{"compound": "bixbyite indium oxide", "space_group": "Ia-3", "system": "Ga-on-In substitution adjacent to a N-on-O substitution (GaIn–NO), charge 0, spin 1/2, on the In site with 6 O at a mean 2.19 Å, about C1 symmetry, nucleus: In with 6 O at 2.13 to 2.23 Å, 4.19 Å from the atom with the most spin", "method": "hybrid DFT (HSE06)", "remark": "the sign means little, as η is near 1", "NQCC of ¹¹⁵In [MHz]": 103, "electric field gradient asymmetry parameter": 0.93}
{"compound": "PtSi", "space_group": "Pnma", "system": "O at a vacancy of Pt near Pt on Si's site", "method": "DFT (PBEsol)", "remark": "the crystal distorts easily, so it may depend on the cell; may depend on the cell's size", "distance from the O defect atom to the nearest Pt site of the perfect lattice [angstrom]": 1.27}
{"compound": "SiH2I* on Si-terminated C54-TiSi2(111) with 3.7 preadsorbed N(CH3)2* per nm²", "system": "1.36 nm² cell", "method": "rev-vdW-DF2", "adsorbate net charge from Bader charge analysis [e]": -0.53, "change in surface work function after adsorption [eV]": 0.52, "highest-frequency harmonic mode of the adsorbate [cm-1]": 2113}
{"compound": "polar orthorhombic (Pca21) HfO2 with Be on 3.12% of the cation sites and compensating vacancies on 1.56% of the O sites", "system": "(111) film at -2% biaxial strain, one quasi-random Hf31BeO63 cell, single domain, axis 1 the long one and 3 along the polarization as counted from fluorite", "method": "r²SCAN+rVV10", "remark": "not checked against measurements", "e33 [C/m²]": -1.93, "e31 [C/m²]": -1.16, "e32 [C/m²]": -1.45, "e15 [C/m²]": -0.09, "e24 [C/m²]": 0.59}
{"compound": "YAG (YAG)", "space_group": "Ia-3d", "system": "Nb-on-Al substitution (NbAl), on the 16a site with 6 O neighbours at a mean 1.92 Å", "method": "r²SCAN with HSE06 band edges", "remark": "less sure for a partly filled d or f shell; the host's gap may be too narrow", "charge-state transition level (2+/+) referenced to the VBM [eV]": 3.94, "charge-state transition level (2+/+) under the CBM [eV]": 2.32, "charge-state transition level (+/0) referenced to the VBM [eV]": 4.86, "charge-state transition level (+/0) under the CBM [eV]": 1.40, "charge-state transition level (0/-) referenced to the VBM [eV]": 5.67, "charge-state transition level (0/-) under the CBM [eV]": 0.58}
{"compound": "the reaction HCOOH* → COOH* + H* on Ru(0001) precovered with 11.8 F per nm²", "system": "1.02 nm² cell", "method": "r²SCAN+rVV10//rev-vdW-DF2", "remark": "not checked against measurements", "ΔEr (each adsorbed species calculated separately) [eV]": 1.18}
{"compound": "a Si dangling bond (backed by two Si and one O) near the interface of HfSiO4 on Si(001)", "system": "0.6 Å into the Si from interface 2, the lower (001) face of Si against HfSiO4, total charge 0, reaction: Si-H + HF → Si-F + H2", "method": "HISS + transition-state theory with a kT/h prefactor", "remark": "one path at one site in one model; an end point may not be fully relaxed; more than one step, with one saddle converged; HSE06 and r2SCAN have different tops; not checked against measurements", "common logarithm of the zero-point-corrected back-reaction rate in s⁻¹ at 125 °C": -10.2, "common logarithm of the zero-point-corrected back-reaction rate in s⁻¹ at 400 °C": -0.5}
{"compound": "layer of (100)-oriented o-Hf0.5Zr0.5O2 with an amorphous Al2O3 underlayer", "system": "O atom (bonded to 3 Al at 1.78 to 1.83 Å; 2.6 Å from the defect's centre; 2.3 Å into the amorphous Al2O3 from the interface) at an O vacancy (charge 0; at the interface) in a stack", "method": "hybrid DFT (HSE06)", "remark": "one small model of the interface; the alloy is an ordered stand-in", "ground-state IAO charge of O [e]": -0.90}
{"compound": "MoOCl3* + Si* → MoOCl2* + SiCl* over Mo(110) at an Si precoverage of 10.7 per nm²", "system": "1.12 nm² cell", "method": "rev-vdW-DF2", "remark": "this method missed its lab check on clean surfaces' barriers; the surface itself rearranges", "ΔΔE_TS (covered − clean, each vs. gas phase) [eV]": 2.42}
{"compound": "titanium aluminum carbide (Ti2AlC)", "space_group": "P63/mmc", "system": "P at an interstitial site (P_i), most stable site, P next to 3 Al and 6 Ti, P taken from PH3 with release of H2", "method": "DFT (r2SCAN)", "remark": "not checked against measurements", "dissolution energy neglecting zero-point vibrations [eV]": -0.45, "heat of solution with zero-point correction [eV]": -0.64}
{"compound": "bimolecular gas-phase exchange TaCl5 + Ga(CH3)3 → Ta(CH3)Cl4 + Ga(CH3)2Cl", "method": "transition-state theory with Eckart tunneling on ωB97M-V//ωB97X-D3(BJ)", "remark": "not checked against measurements; overstated, as the saddle lies below the reactants", "log₁₀ reaction probability per collision (100 °C, high-pressure limit)": -2.6, "log₁₀ reaction probability per collision (200 °C, high-pressure limit)": -3.1, "log₁₀ reaction probability per collision (300 °C, high-pressure limit)": -3.5, "log₁₀ reaction probability per collision (400 °C, high-pressure limit)": -3.7}
{"compound": "monoclinic hafnium oxide", "system": "Ag-on-Hf substitution (AgHf), charge +2, spin 1/2, about C1 symmetry, nucleus: O with 3 Hf at 2.15 to 2.21 Å, with the most spin", "method": "hybrid DFT (HSE06)", "smallest-magnitude principal value of the ¹⁷O hyperfine tensor [MHz]": 70.4, "¹⁷O HFC principal value Aii (second largest in magnitude) [MHz]": 71.1, "oxygen-17 hyperfine interaction tensor eigenvalue farthest from zero [MHz]": -288, "core-polarisation term of the isotropic ¹⁷O HFCC [MHz]": 102}
{"compound": "a-InZnO (In:Zn = 1:1)", "system": "In atom (bonded to 5 O; 3.71 Å from the defect) at interstitial H (charge -1; as H on metal; nearest metals In at 1.8 Å, In at 1.9 Å, Zn at 2.9 Å, Zn at 3.0 Å and Zn at 3.2 Å)", "method": "DFT (r2SCAN)", "remark": "not checked against measurements; a learned potential made the glass; usually not the lowest form at this charge; without the cell's charged background, about 0.2 eV higher per unit of positive charge; with the core hole its sign may differ", "ΔEB(In 1s, initial state) with respect to the pristine-film In average [eV]": 0.23, "initial-state chemical shift of the In 1s XPS binding energy from the same atom's defect-free value [eV]": -0.09}
{"compound": "V_Ga near the interface of Al2O3 on Ga-terminated GaAs(001)", "system": "9.0 Å into the GaAs from interface 2, the lower cation-terminated (001) face of GaAs against Al2O3, at a site bonded to 4 As", "method": "TASK", "remark": "one site in one model; shallow levels aren't counted; the defect moves or rebonds away from this site", "stable charge state q at EF = EV (GaAs) [e]": 1, "q (EF at GaAs CBM) [e]": -3}
{"compound": "V_Si near the interface of Hf0.5Zr0.5O2 over SiO2 on Si(001)", "system": "1.7 Å into the Si from interface 1, the upper (001) face of Si against SiO2, at a site bonded to 4 Si", "method": "DFT (r2SCAN)", "remark": "one site in one model; one charge is only metastable; includes a wider rearrangement of the stack; the same calculation in HSE06 missed its lab check", "(0/-1) charge transition level above the Si VBM [eV]": 1.04}
{"compound": "wurtzite gallium nitride", "space_group": "P63mc", "system": "Cd-on-Ga substitution adjacent to a Mn-on-Ga substitution (CdGa–MnGa), charge -1, spin 2, about Cs symmetry, nucleus: Ga with 4 N at 1.90 to 1.96 Å, 3.2 Å from the atom with the most spin, mean of 2 alike", "method": "DD-PBE0 on HSE06 geometries", "remark": "the isotropic part lacks core polarization", "isotropic hf interaction constant a of ⁶⁹Ga [MHz]": 25.1, "anisotropic part (A∥ − a_iso)/2 of the ⁶⁹Ga hyperfine interaction [MHz]": 1.62}
{"compound": "Q³ α-cristobalite SiO2(101) surface (4.9 SiOH nm⁻²)", "system": "band of the bend of OH bonded to Si (mixed with the Si-O stretch of OH bonded to Si; motion of the slab's own bonds; 2 modes per cell) at the reacting site before the step O-H* + HfI4 → O-HfI3* + HI, 1.6 nm² cell", "method": "r²SCAN+rVV10", "contrib. of named motion to band [%]": 60}
{"compound": "monoclinic P21/c ZrO2 co-doped with Ba (6.25%) and Ta (12.5%) on the cation sublattice", "system": "stress-free, one quasi-random Zr26Ta4Ba2O64 cell", "method": "DFT-LDA", "remark": "not checked against measurements", "shortest pseudocubic lattice parameter [angstrom]": 5.124, "intermediate pseudocubic lattice constant [angstrom]": 5.199, "largest of the three pseudocubic cell lengths [angstrom]": 5.244}
{"compound": "ordered Mg0.125Zn0.875Se", "space_group": "F-43m", "system": "Hf-on-Zn substitution (HfZn), an ordered alloy, on the 4b site with 4 Se neighbours at a mean 2.47 Å", "method": "DD-RSH-CAM", "remark": "a lower state may be missing", "highest thermodynamically stable charge state [e]": 2, "lowest stable charge state [e]": 0.00}
{"compound": "beta-gallium oxide", "space_group": "C2/m", "system": "As-on-Ga substitution (AsGa), on the Ga site with 4 O neighbours at a mean 1.84 Å, net spin 0 μB at charge +2 and 1 μB at charge +1", "method": "HISS", "remark": "one charge is never the lowest (negative U); from an extrapolated curve; such values missed their lab check", "E(q = +1, Req of q = +2) − E(q = +1, Req of q = +1) [eV]": 2.31, "S (q = +1, from the q = +2 geometry)": 47}
{"compound": "a-InGaZnO (In:Ga:Zn = 3:2:1)", "system": "Ga atom (bonded to 4 O and 1 H; to 5 O without the defect; 1.74 Å from the defect) at an O vacancy holding one H (charge -1; as H on metal; the missing O was bonded to 1 In, 1 Ga and 1 Zn; nearest metals In at 1.9 Å, Ga at 2.0 Å, Zn at 2.4 Å, In at 2.5 Å and Ga at 3.0 Å)", "method": "DFT (r2SCAN)", "remark": "such values missed their lab check; a learned potential made the glass; it may ionize in a larger cell; metals trap two of the electrons, and in HSE06 such forms are almost never as stable as charge +1; includes a lasting rearrangement of the glass", "C_Q(⁷¹Ga) [MHz]": -13.3, "quadrupolar asymmetry parameter ηQ": 0.79}
{"compound": "clean Si0.5Ge0.5(100)-p(2×2) with asymmetric dimers after uptake of 0.8 O/nm²", "system": "reaction 1/2 O2(g) → O(surface), 1.23 nm² cell", "method": "HSE06//r²SCAN+rVV10", "remark": "r2SCAN+rVV10 missed its lab check on metals; a rebuilt layer, which a real surface needn't reach; one random arrangement of the alloy", "cumulative average reaction energy up to this coverage, starting from zero [eV]": -3.66}
{"compound": "Pd2Si (palladium silicide)", "space_group": "P-62m", "system": "suspended 1.24 nm diameter [0001]-oriented nanowire, 30 atoms per repeat, as Pd20Si10, 300 K, current along the wire", "method": "PBEsol on rescaled r²SCAN geometries", "remark": "not checked against measurements", "ballistic Landauer conductance at μ − EF = -0.2 eV [G₀]": 7.98, "ballistic Landauer conductance at μ − EF = -0.1 eV [G₀]": 6.41, "ballistic Landauer conductance at μ − EF = +0.1 eV [G₀]": 4.44, "ballistic Landauer conductance at μ − EF = +0.2 eV [G₀]": 5.35}
{"compound": "a-InZnO (In:Zn = 5:1)", "system": "O atom (bonded to 2 In and 1 Zn; to 2 In and 2 Zn without the defect; 3.21 Å from the defect) at an O vacancy holding two H (charge +2; as one H on metal and a hydroxyl; the missing O was bonded to 2 In and 1 Zn; nearest metals Zn at 1.8 Å, In at 2.2 Å, In at 2.5 Å, In at 3.4 Å and In at 3.4 Å)", "method": "LAK on r²SCAN geometries", "remark": "such values missed their lab check; a learned potential made the glass", "¹⁷O quadrupolar coupling constant C_Q [MHz]": -2.80}